clean TiN(100), reaction MoOF4 → MoOF3* + F* at a full inhibitor layer of aniline (bound by aniline → C6H6N* + ½ H2; 4.5 per nm²), lateral cell area 1.78 nm², under 10 Pa of gas
functional: transition-state theory on optB88-vdW//r2SCAN+rVV10
remark: not checked against measurements; from a constrained structure, not a true saddle; the inhibitors move aside, over an unknown barrier; the top may be a constrained point on the way into the layer; with estimated vibrations
log10 of the reactive uptake coefficient at 400 °C: -8.2